single Ta adatom on the Cu(100) surface | transition-state theory on r2SCAN+rVV10 (remark: this method missed its lab check on barriers; functionals disagree on its spin) | adatom hop rate per path along the easy diffusion direction at 25 °C 0.81 s⁻¹ | adatom hop rate per path along the easy diffusion direction at 100 °C 260 s⁻¹ | adatom hop rate per path along the easy diffusion direction at 250 °C 190000 s⁻¹ | adatom hop rate per path along the easy diffusion direction at 400 °C 7.2e+06 s⁻¹
single Mo adatom on one layer of pseudomorphic Ta on W(110) | transition-state theory on r2SCAN+rVV10 (remark: not checked against measurements; the added element's arrangement is assumed) | adatom hop rate per path along the easy diffusion direction at 25 °C 55000 s⁻¹ | adatom hop rate per path along the easy diffusion direction at 100 °C 1.8e+06 s⁻¹ | adatom hop rate per path along the easy diffusion direction at 250 °C 1e+08 s⁻¹ | adatom hop rate per path along the easy diffusion direction at 400 °C 9.3e+08 s⁻¹
single Co adatom on one layer of pseudomorphic Pt on Ru(0001) | transition-state theory on r2SCAN+rVV10 (remark: not checked against measurements; the added element's arrangement is assumed; only a scale, as the barrier is under 3 kT) | adatom hop rate per path along the easy diffusion direction at 100 °C 1.4e+11 s⁻¹ | adatom hop rate per path along the easy diffusion direction at 250 °C 3.1e+11 s⁻¹ | adatom hop rate per path along the easy diffusion direction at 400 °C 4.8e+11 s⁻¹
a single Co adatom on one layer of pseudomorphic Ti on Ta(110) | transition-state theory on PBEsol (remark: not checked against measurements; functionals disagree on its spin; the added element's arrangement is assumed) | adatom hop rate per path along the easy diffusion direction at 25 °C 4e+07 s⁻¹ | adatom hop rate per path along the easy diffusion direction at 100 °C 3.4e+08 s⁻¹ | adatom hop rate per path along the easy diffusion direction at 250 °C 4e+09 s⁻¹ | adatom hop rate per path along the easy diffusion direction at 400 °C 1.5e+10 s⁻¹
single Ru adatom on one layer of pseudomorphic Pt on Ir(111) | transition-state theory on r2SCAN+rVV10 (remark: not checked against measurements; the added element's arrangement is assumed) | adatom hop rate per path along the easy diffusion direction at 25 °C 5.3e+09 s⁻¹ | adatom hop rate per path along the easy diffusion direction at 100 °C 1.7e+10 s⁻¹ | adatom hop rate per path along the easy diffusion direction at 250 °C 6.6e+10 s⁻¹
single cobalt adatom on cobalt (0001) with gold on a quarter of the top-layer lattice sites | transition-state theory on r2SCAN+rVV10 with RPBE's prefactor (remark: not checked against measurements; the added element's arrangement is assumed) | adatom hop rate per path along the easy diffusion direction at 25 °C 2400 s⁻¹ | adatom hop rate per path along the easy diffusion direction at 100 °C 180000 s⁻¹ | adatom hop rate per path along the easy diffusion direction at 250 °C 2.3e+07 s⁻¹ | adatom hop rate per path along the easy diffusion direction at 400 °C 3.5e+08 s⁻¹
single Ru adatom on one layer of pseudomorphic Nb on Mo(110) | transition-state theory on PBEsol with r2SCAN+rVV10's prefactor (remark: not checked against measurements; the added element's arrangement is assumed) | adatom hop rate per path along the easy diffusion direction at 25 °C 120 s⁻¹ | adatom hop rate per path along the easy diffusion direction at 100 °C 14000 s⁻¹ | adatom hop rate per path along the easy diffusion direction at 250 °C 2.9e+06 s⁻¹ | adatom hop rate per path along the easy diffusion direction at 400 °C 5.8e+07 s⁻¹